DFT results

Within r²SCAN, NaIn(TeO3)2 in #61 is found to have a mean net atomic charge of Na from Bader analysis of 0.90 e, a mean net atomic charge of In from Bader analysis of 2.03 e, a mean net atomic charge of Te from Bader analysis of 2.34 e and a mean net atomic charge of O from Bader analysis of -1.27 e. Within r²SCAN, Ca7SiN6 in #60 is found to have a mean net atomic charge of Ca from Bader analysis of 1.40 e, a mean net atomic charge of Si from Bader analysis of 3.06 e and a mean net atomic charge of N from Bader analysis of -2.15 e. Within r2SCAN+rVV10, La8PdAs3Te4 in #166 is found to have a mean net atomic charge of La from Bader analysis of 1.57 e, a mean net atomic charge of Pd from Bader analysis of -1.78 e, a mean net atomic charge of As from Bader analysis of -1.80 e and a mean net atomic charge of Te from Bader analysis of -1.35 e. Within r²SCAN, Cr4GaAl in #123 is found to have a mean net atomic charge of Cr from Bader analysis of 0.01 e, a mean net atomic charge of Ga from Bader analysis of -0.49 e and a mean net atomic charge of Al from Bader analysis of 0.45 e. Hg3TiO2F6 in #166 was studied in r2SCAN+rVV10, where its mean net atomic charge of Hg from Bader analysis equals 1.19 e, its mean net atomic charge of Ti from Bader analysis equals 2.52 e, its mean net atomic charge of O from Bader analysis equals -0.93 e and its mean net atomic charge of F from Bader analysis equals -0.71 e. CaZnGe in #62 was studied in r²SCAN, where its mean net atomic charge of Ca from Bader analysis equals 1.36 e, its mean net atomic charge of Zn from Bader analysis equals -0.05 e and its mean net atomic charge of Ge from Bader analysis equals -1.31 e. Re4Ge7 in #116 was studied in r²SCAN, where its mean net atomic charge of Re from Bader analysis equals -0.14 e and its mean net atomic charge of Ge from Bader analysis equals 0.08 e. Within r²SCAN, Sr2Pt4InAs3 in P-4m2 is found to have a mean net atomic charge of Sr from Bader analysis of 1.44 e, a mean net atomic charge of Pt from Bader analysis of -0.82 e, a mean net atomic charge of In from Bader analysis of 0.63 e and a mean net atomic charge of As from Bader analysis of -0.08 e.